First-principles data

- Heusler ScPd₂Sn (Fm3̄m), r2SCAN-optimized geometry: DFT-r2SCAN average carrier speed at the Fermi level 5.84 ×10⁵ m/s
- nickel tin phosphide Ni₂SnP (Pnma), relaxed using the r2SCAN functional, b the shortest axis and a the longest: DFT-PBEsol average carrier speed at the Fermi level 5.99 ×10⁵ m/s
- AlB2-type ScB₂ (P6/mmm), r2SCAN-optimized geometry: DFT-r2SCAN average carrier speed at the Fermi level 6.71 ×10⁵ m/s
- palladium thallium arsenide Pd₅TlAs (P4/mmm), r2SCAN-optimized geometry: r2SCAN + SOC average carrier speed at the Fermi level 6.86 ×10⁵ m/s